Simulation summary

Within r2SCAN meta-GGA, BaAg2SnSe3Te (P1) is found to have a photon energy at which the absorption coefficient reaches 10 μm⁻¹ of 2.122 eV, a reflectance at 589 nm of 29.46 %, a n at 589 nm of 3.306, an extinction coefficient k at 589 nm of 0.453, a n at 193 nm of 1.638 and an extinction coefficient k at 193 nm of 1.983.
orthorhombic BiCu2O2Se2Y (No. 35) (at a pressure of 5 GPa) was studied in HSE06 hybrid DFT, where its calculated min. direct gap equals 2.314 eV.
Within DFT (PBEsol), tetragonal Co2GaIr2MgTi2 (No. 115) is found to have a shear sound speed (polycrystalline) of 2.501 km/s and a Debye temperature (elastic) of 352.5 K.
monoclinic CaP4Sc2Ti (No. 10) was studied in MACE-MPA-0 (machine-learned potential), where its incompressibility equals 86 GPa.
Within r2SCAN+rVV10, triclinic Pt2Se8SnZr (No. 1) ((001)-plane biaxial strain: +1%) is found to have a calculated VBM–CBM gap of 0.70 eV.
HfV2SnS8 (P2/m) was studied in rVV10, where its formation energy from the elements equals -0.96 eV per atom.
BaPtO3 (Cmcm) was studied in MACE-MPA-0+D3(BJ) (machine-learned potential), where its volume equals 14.0 Å³/atom.
epsilon-Cu3Sn (No. 59) was studied in r2SCAN meta-GGA, where its longest Cu–X distance (X = first-shell neighbor) equals 2.967 angstrom.